Calculated properties

- the gas-phase reaction HfI4 + H2S → HfI3(SH) + HI: transition-state theory on PBE0-D3(BJ) (remark: not checked against measurements; the barrier from the reactants' complex may be much higher) log10 of the rate per molecule in s⁻¹ under 100 Pa of the co-reactant (200 °C) -2.6, log10 of the rate per molecule in s⁻¹ under 100 Pa of the co-reactant (300 °C) -1.5, log10 of the rate per molecule in s⁻¹ under 100 Pa of the co-reactant (400 °C) -0.8
- gas-phase reaction NiBr2 + SiH4 → NiHBr + SiH3Br: transition-state theory on CCSD(T)//PBE0-D3(BJ) (remark: not checked against measurements; the saddle lies below the separated products; the program warned about an electronic state; a large T1 diagnostic; oxidative addition wasn't searched) log10 of the rate per molecule in s⁻¹ under 100 Pa of the co-reactant (200 °C) -2.2, log10 of the rate per molecule in s⁻¹ under 100 Pa of the co-reactant (300 °C) -1.0, log10 of the rate per molecule in s⁻¹ under 100 Pa of the co-reactant (400 °C) -0.2
- gas-phase reaction Ni(EtCp)2 + H2 → Ni(EtCp)H + EtCpH: transition-state theory on PBE0-D3(BJ) (remark: not checked against measurements; the saddle lies below the separated products; oxidative addition wasn't searched) log10 of the rate per molecule in s⁻¹ under 100 Pa of the co-reactant (200 °C) -10.9, log10 of the rate per molecule in s⁻¹ under 100 Pa of the co-reactant (300 °C) -8.3, log10 of the rate per molecule in s⁻¹ under 100 Pa of the co-reactant (400 °C) -6.5
- the gas-phase reaction ZnMe2 + NH3 → ZnMe(NH2) + CH4: transition-state theory on PBE0-D3(BJ) (remark: not checked against measurements; the barrier from the reactants' complex may be much higher) log10 of the rate per molecule in s⁻¹ under 100 Pa of the co-reactant (200 °C) -7.8, log10 of the rate per molecule in s⁻¹ under 100 Pa of the co-reactant (300 °C) -5.7, log10 of the rate per molecule in s⁻¹ under 100 Pa of the co-reactant (400 °C) -4.3
- gas-phase reaction Ga(NMe2)3 + NH3 → Ga(NH2)(NMe2)2 + HNMe2: transition-state theory on PBE0-D3(BJ) (remark: not checked against measurements; the saddle lies below the separated products; the barrier from the reactants' complex may be much higher) log10 of the rate per molecule in s⁻¹ under 100 Pa of the co-reactant (200 °C) 3.3, log10 of the rate per molecule in s⁻¹ under 100 Pa of the co-reactant (300 °C) 3.2, log10 of the rate per molecule in s⁻¹ under 100 Pa of the co-reactant (400 °C) 3.1
- gas-phase reaction Sn(tBu)(NMe2)3 + H2O → Sn(tBu)(NMe2)2(OH) + HNMe2: transition-state theory on ωB97M-V//PBE0-D3(BJ) (remark: not checked against measurements; the reactants first form a complex; the barrier from the reactants' complex may be much higher) log10 of the rate per molecule in s⁻¹ under 100 Pa of the co-reactant (200 °C) 2.0, log10 of the rate per molecule in s⁻¹ under 100 Pa of the co-reactant (300 °C) 2.0, log10 of the rate per molecule in s⁻¹ under 100 Pa of the co-reactant (400 °C) 2.0
- gas-phase reaction SiMe3(NC4H8) + H2O → SiMe3(OH) + pyrrolidine, NC4H8: pyrrolidino: transition-state theory on PBE0-D3(BJ) (remark: not checked against measurements; the barrier from the reactants' complex may be much higher) log10 of the rate per molecule in s⁻¹ under 100 Pa of the co-reactant (200 °C) -6.8, log10 of the rate per molecule in s⁻¹ under 100 Pa of the co-reactant (300 °C) -5.3, log10 of the rate per molecule in s⁻¹ under 100 Pa of the co-reactant (400 °C) -4.2
- gas-phase reaction BMe3 + NH3 → BMe2(NH2) + CH4: transition-state theory on ωB97M(2)//PBE0-D3(BJ) (remark: not checked against measurements; the barrier from the reactants' complex may be much higher) log10 of the rate per molecule in s⁻¹ under 100 Pa of the co-reactant (200 °C) -9.3, log10 of the rate per molecule in s⁻¹ under 100 Pa of the co-reactant (300 °C) -7.3, log10 of the rate per molecule in s⁻¹ under 100 Pa of the co-reactant (400 °C) -5.8